First-principles data

formula & case & functional & remark & result \\
\hline
(2×1)-reconstructed Ge(100) surface with one Ge–OH and one Ge–H per dimer, all Ge–OH on the same side of the row & N atom (in C11H24HfN3; bonded to 2 C and Hf; accepting an H bond from O; one of 2 alike) of reacted HfCp(NMe2)3 (turned into C11H24HfN3 (with H from the slab, on O)), coverage 0.78 per nm² & r2SCAN ΔSCF on r2SCAN+rVV10 geometries & its lab check passed, but had no case like this; other products may be lower & EB(N 1s) (adsorbate-free surface E_vac = 0, calibrated to one experimental line) 401.83 eV \\
(-111)-oriented monoclinic HfO2 with a hydroxylated surface holding 2.3 terminal OH, 2.3 bridged OH and 2.3 H2O per square nanometre & N atom (in C8H25N4Sn; bonded to H, 2 C and Sn) of reacted Sn(NMe2)4 (turned into C8H25N4Sn (with H from the slab, on Hf and O)), coverage 0.76 per nm² & HSE06 ΔSCF on r2SCAN+rVV10 geometries & its lab check passed, but had no case like this; other products may be lower & EB(N 1s) (adsorbate-free surface E_vac = 0, calibrated to one experimental line) 404.93 eV \\
Al2O3(0001) (α phase, clean surface) & N atom (bonded to 2 C and Ta, and to Al of the surface; one of 2 alike) of intact adsorbed Ta(NtBu)(NEt2)3, coverage 0.73 per nm² & HSE06 ΔSCF on r2SCAN+rVV10 geometries & its lab check passed, but had no case like this; partly dissociated, with a bond stretched by over 18% & EB(N 1s) (adsorbate-free surface E_vac = 0, calibrated to one experimental line) 403.17 eV \\
TiN(100) (clean surface) & N atom (in C4H10N; bonded to 2 C, and to Ti of the surface) of the adsorbed product of the step Ta(NtBu)(NEt2)3 → Ta(NtBu)(NEt2)2* + NEt2*, coverage 0.86 per nm² & PBEsol ΔSCF on r2SCAN+rVV10 geometries & its lab check passed, but had no case like this; the product may have lower forms; the hole is probably overscreened in this small cell & N 1s core-level binding energy relative to EF (calibrated against one experimental peak) 397.94 eV; N 1s core-level shift with respect to the substrate line 0.50 eV \\
a-Si3N4 terminated by F (4.3 nm⁻²) and NH (4.3 nm⁻²) & N atom (bonded to 2 H and C, and to Si of the surface; donating an H bond to N) of intact adsorbed aniline, coverage 0.86 per nm² & PBEsol ΔSCF on r2SCAN+rVV10 geometries & its lab check passed, but had no case like this; one small patch, and a learned potential made the glass; the surface is metastable, as it has a lower form & EB(N 1s) (adsorbate-free surface E_vac = 0, calibrated to one experimental line) 405.54 eV; N 1s core-level shift with respect to the substrate line 2.60 eV \\
clean Cu(100) surface & N atom (in C6H18N3Ti; bonded to 2 C and Ti; one of 2 alike) of the adsorbed product of the step Ti(NMe2)4 → Ti(NMe2)3* + NMe2*, coverage 0.99 per nm² & PBEsol ΔSCF on r2SCAN+rVV10 geometries & its lab check passed, but had no case like this; the product may have lower forms & N 1s core-level binding energy relative to EF (calibrated against one experimental peak) 398.24 eV \\
bare NiSi(010), in the setting Pnma, whose b is the shortest axis & N atom (in C6H18N3Sn; bonded to 2 C and Sn) of reacted Sn(NMe2)4 (split into C6H18N3Sn (on Ni and Si) and C2H6N (on Si)), coverage 0.44 per nm² & RPBE ΔSCF on r2SCAN+rVV10 geometries & its lab check passed, but had no case like this; the thin slab distorts; the surface is metastable, as it has a lower form; other products may be lower; a charge-transfer final state, so the main line may lie higher & N 1s core-level binding energy relative to EF (calibrated against one experimental peak) 397.99 eV \\
GaN(10-10) (clean surface) & N atom (in H3N2; bonded to H and N, and to Ga of the surface) of the adsorbed product of the step N2H4 → NHNH2* + H* (N2H4 dissociates at a bond to H), coverage 1.01 per nm² & PBEsol ΔSCF on r2SCAN+rVV10 geometries & its lab check passed, but had no case like this; the product may have lower forms & EB(N 1s) (adsorbate-free surface E_vac = 0, calibrated to one experimental line) 403.84 eV; N 1s core-level shift with respect to the substrate line 1.76 eV \\
clean c-TaN(100) with a distorted structure & surface N atom (bonded to 4 Ta, and to Zr of the adsorbate; 0.3 Å above the adsorbate-free surface's top heavy atom) beside intact adsorbed ZrCp(NMe2)3, coverage 0.65 per nm² & PBEsol ΔSCF on r2SCAN+rVV10 geometries & its lab check passed, but had no case like this; the thin slab distorts; the surface is metastable, as it has a lower form; the slab is probably too thin, so it may be 0.4 eV off & N 1s core-level binding energy relative to EF (calibrated against one experimental peak) 397.97 eV; N 1s core-level shift with respect to the substrate line -0.67 eV \\
AlN (10-10) face with all top aluminum sites singly occupied by NH2 and all top nitrogen sites singly occupied by hydrogen & surface N atom (bonded to 2 H and Al, and to Al of the adsorbate; 0.1 Å above the adsorbate-free surface's top heavy atom; one of 2 alike) beside intact adsorbed AlCl3, coverage 1.08 per nm² & r2SCAN ΔSCF on r2SCAN+rVV10 geometries & its lab check passed, but had no case like this & EB(N 1s) (adsorbate-free surface E_vac = 0, calibrated to one experimental line) 403.24 eV; N 1s core-level shift with respect to the substrate line 2.37 eV; initial-state N 1s chemical shift referenced to the substrate signal 1.29 eV; N 1s final-state shift vs. the substrate line 1.08 eV \\
hydroxylated monoclinic ZrO2(-111) surface (4.5 bridging OH/nm²) & N atom (bonded to 2 H and N; donating an H bond to O) of intact adsorbed N2H4, coverage 0.75 per nm² & r2SCAN ΔSCF on r2SCAN+rVV10 geometries & its lab check passed, but had no case like this & EB(N 1s) (adsorbate-free surface E_vac = 0, calibrated to one experimental line) 404.97 eV \\
hydroxylated anatase TiO2(001) surface (4.7 terminal OH/nm²) & N atom (in C11H24N3Zr; bonded to 2 C and Zr; N-C 1.44 to 1.45 Å, N-Zr 2.02 Å) of reacted ZrCp(NMe2)3 (turned into C11H24N3Zr (with H from the slab, on O)), coverage 0.78 per nm² & PBEsol ΔSCF on r2SCAN+rVV10 geometries & its lab check passed, but had no case like this; the real surface's full reconstruction is left out; other products may be lower & EB(N 1s) (adsorbate-free surface E_vac = 0, calibrated to one experimental line) 403.06 eV \\